compound; system; theory; remark; result
h-BN; Hᵢ–V(N), at the measured lattice, charge -1, spin 1/2, about Cs symmetry, nucleus: N with 3 B at 1.44 to 1.45 Å, 3.28 Å from the atom with the most spin, mean of 2 alike; HSE; -; "¹⁴N HFC principal value Aii (lowest in magnitude) 1.82 MHz; ¹⁴N principal hyperfine coupling constant (middle by magnitude) 1.85 MHz; largest-magnitude principal value of the ¹⁴N hyperfine tensor 3.05 MHz; core spin-polarisation contribution to the ¹⁴N Fermi contact term -0.27 MHz"
SbBr₂ + Br channel of gas-phase SbBr₃ dissociation; -; ωB97M-V//ωB97X-D3(BJ); not checked against measurements; ΔE_diss(0 K) 2.64 eV